According to HSE06 + spin-orbit coupling, holes in LaTeCl (No. 129) has an absolute Seebeck coefficient S(T = 600 K) at doping level N = 1e+18 cm⁻³ of 572 μV/K, an absolute Seebeck coefficient S(T = 600 K) at doping level N = 1e+19 cm⁻³ of 376 μV/K, an absolute Seebeck coefficient S(T = 600 K) at doping level N = 1e+20 cm⁻³ of 193 μV/K and an absolute Seebeck coefficient S(T = 600 K) at doping level N = 1e+21 cm⁻³ of 54 μV/K.

According to r2SCAN + spin-orbit coupling, holes in Bi4Te5Se (No. 12) (remark: The undoped crystal's own electrons and holes change the coefficient by 10 μV/K or more up to 10²¹ per cm³ at 300 K, up to 10²¹ at 600 K and up to 10²¹ at 900 K, and the second set's often at heavier doping and lower temperature too. Those values, of which some even have their sign reversed, hang on the overlap, and on giving electrons and holes the same relaxation time. r2SCAN can close a real gap. HSE06 gives these bands no gap) has an absolute Seebeck coefficient S(T = 600 K) at doping level N = 1e+21 cm⁻³ of 23 μV/K.

At the r2SCAN + spin-orbit coupling level, holes in Y3Rh9Sn3Si2 (No. 189) (remark: The undoped crystal's own electrons and holes change the coefficient by 10 μV/K or more up to 10²¹ per cm³ at 300 K, up to 10²¹ at 600 K and up to 10²¹ at 900 K, and the second set's often at heavier doping and lower temperature too. Those values, of which some even have their sign reversed, hang on the overlap, and on giving electrons and holes the same relaxation time. HSE06 gives these bands no gap) shows an absolute Seebeck coefficient S(T = 600 K) at doping level N = 1e+21 cm⁻³ of 9 μV/K.

At the HSE06 + spin-orbit coupling level, electrons in Zn4InGaO7 (No. 194) shows an absolute Seebeck coefficient S(T = 600 K) at doping level N = 1e+18 cm⁻³ of -406 μV/K, an absolute Seebeck coefficient S(T = 600 K) at doping level N = 1e+19 cm⁻³ of -215 μV/K and an absolute Seebeck coefficient S(T = 600 K) at doping level N = 1e+20 cm⁻³ of -71 μV/K.

According to r2SCAN + spin-orbit coupling, electrons in cesium hydrogen selenate (CsHSeO4) (No. 14) has an absolute Seebeck coefficient S(T = 600 K) at doping level N = 1e+21 cm⁻³ of -35 μV/K.

At the r2SCAN + spin-orbit coupling level, holes in Ba3SrSn2 (No. 72) (remark: The undoped crystal's own electrons and holes change the coefficient by 10 μV/K or more up to 10¹⁸ per cm³ at 300 K, up to 10¹⁹ at 600 K and up to 10²⁰ at 900 K, and the second set's often at heavier doping and lower temperature too. Those values hang on the gap, and on giving electrons and holes the same relaxation time. r2SCAN usually makes a gap too narrow) shows an absolute Seebeck coefficient S(T = 600 K) at doping level N = 1e+18 cm⁻³ of 4 μV/K.

At the HSE06 + spin-orbit coupling level, holes in CuAlHfS4 (Imma) shows an absolute Seebeck coefficient S(T = 600 K) at doping level N = 1e+18 cm⁻³ of 652 μV/K, an absolute Seebeck coefficient S(T = 600 K) at doping level N = 1e+19 cm⁻³ of 454 μV/K, an absolute Seebeck coefficient S(T = 600 K) at doping level N = 1e+20 cm⁻³ of 265 μV/K and an absolute Seebeck coefficient S(T = 600 K) at doping level N = 1e+21 cm⁻³ of 101 μV/K.

According to r2SCAN + spin-orbit coupling, electrons in BiSb3Te6 (No. 160) (remark: The undoped crystal's own electrons and holes change the coefficient by 10 μV/K or more up to 10¹⁹ per cm³ at 300 K, up to 10¹⁹ at 600 K and up to 10²⁰ at 900 K, and the second set's often at heavier doping and lower temperature too. Those values, of which some even have their sign reversed, hang on the gap, and on giving electrons and holes the same relaxation time. r2SCAN usually makes a gap too narrow. HSE06 gives these bands a gap of 0.13 eV) has an absolute Seebeck coefficient S(T = 600 K) at doping level N = 1e+19 cm⁻³ of 6 μV/K.

According to r2SCAN + spin-orbit coupling, electrons in Mg5Te4Se (P3m1) has an absolute Seebeck coefficient S(T = 600 K) at doping level N = 1e+18 cm⁻³ of -406 μV/K, an absolute Seebeck coefficient S(T = 600 K) at doping level N = 1e+19 cm⁻³ of -209 μV/K and an absolute Seebeck coefficient S(T = 600 K) at doping level N = 1e+20 cm⁻³ of -45 μV/K.

According to r2SCAN + spin-orbit coupling, electrons in ScRhSi2 (No. 62) (remark: The undoped crystal's own electrons and holes change the coefficient by 10 μV/K or more up to 10²¹ per cm³ at 300 K, up to 10²¹ at 600 K and up to 10²¹ at 900 K, and the second set's often at heavier doping and lower temperature too. Those values, of which some even have their sign reversed, hang on the overlap, and on giving electrons and holes the same relaxation time. HSE06 gives these bands no gap) has an absolute Seebeck coefficient S(T = 600 K) at doping level N = 1e+19 cm⁻³ of 7 μV/K.

At the HSE06 + spin-orbit coupling level, electrons in CaMgTe2 (No. 166) shows an absolute Seebeck coefficient S(T = 600 K) at doping level N = 1e+18 cm⁻³ of -564 μV/K, an absolute Seebeck coefficient S(T = 600 K) at doping level N = 1e+19 cm⁻³ of -368 μV/K, an absolute Seebeck coefficient S(T = 600 K) at doping level N = 1e+20 cm⁻³ of -192 μV/K and an absolute Seebeck coefficient S(T = 600 K) at doping level N = 1e+21 cm⁻³ of -87 μV/K.

According to r2SCAN + spin-orbit coupling, electrons in BiInS2 (No. 15) (remark: The undoped crystal's own electrons and holes change the coefficient by 10 μV/K or more up to 10²¹ per cm³ at 300 K, up to 10²¹ at 600 K and up to 10²¹ at 900 K, and the second set's often at heavier doping and lower temperature too. Those values hang on the overlap, and on giving electrons and holes the same relaxation time. r2SCAN can close a real gap. HSE06 gives these bands no gap) has an absolute Seebeck coefficient S(T = 600 K) at doping level N = 1e+21 cm⁻³ of -1 μV/K.

At the r2SCAN + spin-orbit coupling level, holes in AgCu(BF4)2 (No. 164) (remark: The undoped crystal's own electrons and holes change the coefficient by 10 μV/K or more up to 10¹⁹ per cm³ at 600 K and up to 10²⁰ at 900 K, and the second set's often at heavier doping and lower temperature too. Those values, of which some even have their sign reversed, hang on the gap, and on giving electrons and holes the same relaxation time. r2SCAN usually makes a gap too narrow. HSE06 gives these bands a gap of 3.28 eV; The holes are so heavy that they may hop rather than move in bands, which the calculation assumes) shows an absolute Seebeck coefficient S(T = 600 K) at doping level N = 1e+18 cm⁻³ of -168 μV/K.

At the HSE06 + spin-orbit coupling level, holes in Hf2TlC (No. 194) shows an absolute Seebeck coefficient S(T = 600 K) at doping level N = 1e+18 cm⁻³ of 5 μV/K, an absolute Seebeck coefficient S(T = 600 K) at doping level N = 1e+19 cm⁻³ of 5 μV/K and an absolute Seebeck coefficient S(T = 600 K) at doping level N = 1e+20 cm⁻³ of 5 μV/K.

At the HSE06 + spin-orbit coupling level, holes in CsAlF4·2H2O (No. 15) (remark: The holes are so heavy that they may hop rather than move in bands, which the calculation assumes) shows an absolute Seebeck coefficient S(T = 600 K) at doping level N = 1e+18 cm⁻³ of 820 μV/K, an absolute Seebeck coefficient S(T = 600 K) at doping level N = 1e+19 cm⁻³ of 622 μV/K, an absolute Seebeck coefficient S(T = 600 K) at doping level N = 1e+20 cm⁻³ of 424 μV/K and an absolute Seebeck coefficient S(T = 600 K) at doping level N = 1e+21 cm⁻³ of 225 μV/K.

At the HSE06 + spin-orbit coupling level, holes in CaCu2O4 (No. 88) (remark: The holes are so heavy that they may hop rather than move in bands, which the calculation assumes) shows an absolute Seebeck coefficient S(T = 600 K) at doping level N = 1e+18 cm⁻³ of 867 μV/K, an absolute Seebeck coefficient S(T = 600 K) at doping level N = 1e+19 cm⁻³ of 668 μV/K, an absolute Seebeck coefficient S(T = 600 K) at doping level N = 1e+20 cm⁻³ of 470 μV/K and an absolute Seebeck coefficient S(T = 600 K) at doping level N = 1e+21 cm⁻³ of 270 μV/K.

At the r2SCAN + spin-orbit coupling level, holes in BiCuPtS3 (P212121) (remark: The undoped crystal's own electrons and holes change the coefficient by 10 μV/K or more up to 10¹⁹ per cm³ at 600 K and up to 10²⁰ at 900 K, and the second set's often at heavier doping and lower temperature too. Those values, of which some even have their sign reversed, hang on the gap, and on giving electrons and holes the same relaxation time. r2SCAN usually makes a gap too narrow) shows an absolute Seebeck coefficient S(T = 600 K) at doping level N = 1e+18 cm⁻³ of 53 μV/K.

According to HSE06 + spin-orbit coupling, holes in monoclinic nickel diphosphide has an absolute Seebeck coefficient S(T = 600 K) at doping level N = 1e+18 cm⁻³ of 603 μV/K, an absolute Seebeck coefficient S(T = 600 K) at doping level N = 1e+19 cm⁻³ of 407 μV/K, an absolute Seebeck coefficient S(T = 600 K) at doping level N = 1e+20 cm⁻³ of 230 μV/K and an absolute Seebeck coefficient S(T = 600 K) at doping level N = 1e+21 cm⁻³ of 118 μV/K.

At the r2SCAN + spin-orbit coupling level, holes in magnesium sulfide (MgS) (No. 186) shows an absolute Seebeck coefficient S(T = 600 K) at doping level N = 1e+18 cm⁻³ of 775 μV/K, an absolute Seebeck coefficient S(T = 600 K) at doping level N = 1e+19 cm⁻³ of 577 μV/K, an absolute Seebeck coefficient S(T = 600 K) at doping level N = 1e+20 cm⁻³ of 382 μV/K and an absolute Seebeck coefficient S(T = 600 K) at doping level N = 1e+21 cm⁻³ of 204 μV/K.

According to HSE06 + spin-orbit coupling, holes in zinc sulfide (ZnS) (No. 186) has an absolute Seebeck coefficient S(T = 600 K) at doping level N = 1e+18 cm⁻³ of 665 μV/K, an absolute Seebeck coefficient S(T = 600 K) at doping level N = 1e+19 cm⁻³ of 467 μV/K and an absolute Seebeck coefficient S(T = 600 K) at doping level N = 1e+20 cm⁻³ of 277 μV/K.

At the r2SCAN + spin-orbit coupling level, electrons in Ba2SnS3F2 (Pnma) shows an absolute Seebeck coefficient S(T = 600 K) at doping level N = 1e+18 cm⁻³ of -612 μV/K, an absolute Seebeck coefficient S(T = 600 K) at doping level N = 1e+19 cm⁻³ of -414 μV/K, an absolute Seebeck coefficient S(T = 600 K) at doping level N = 1e+20 cm⁻³ of -222 μV/K and an absolute Seebeck coefficient S(T = 600 K) at doping level N = 1e+21 cm⁻³ of -55 μV/K.

According to r2SCAN + spin-orbit coupling, holes in molybdenum digermanide (MoGe2) (No. 62) (remark: The undoped crystal's own electrons and holes change the coefficient by 10 μV/K or more up to 10²¹ per cm³ at 300 K, up to 10²¹ at 600 K and up to 10²¹ at 900 K, and the second set's often at heavier doping and lower temperature too. Those values, of which some even have their sign reversed, hang on the overlap, and on giving electrons and holes the same relaxation time) has an absolute Seebeck coefficient S(T = 600 K) at doping level N = 1e+19 cm⁻³ of 2 μV/K.

At the HSE06 + spin-orbit coupling level, holes in In4Se3S (No. 186) shows an absolute Seebeck coefficient S(T = 600 K) at doping level N = 1e+21 cm⁻³ of 28 μV/K.

At the HSE06 + spin-orbit coupling level, electrons in SnNS (No. 14) shows an absolute Seebeck coefficient S(T = 600 K) at doping level N = 1e+21 cm⁻³ of -79 μV/K.